{"compound": "CHCHCCHCHCC adsorbate on NiAl(100), Al-terminated", "method": "rev-vdW-DF2", "remark": "this method missed its lab check", "formation energy (against CH4(g) and H2(g)) [eV]": 7.08}
{"compound": "dissociation of adsorbed CH3C(CH2)CH3 into adsorbed CH3C(CH2)CH2 and H on the Hf/N-terminated HfN(100) surface", "method": "r2SCAN+rVV10//rev-vdW-DF2", "remark": "the same calculation in rev-vdW-DF2 missed its lab check", "activation barrier from the adsorbed reactant [eV]": 0.95, "energy of the transition state relative to the gas-phase reactant [eV]": -0.43}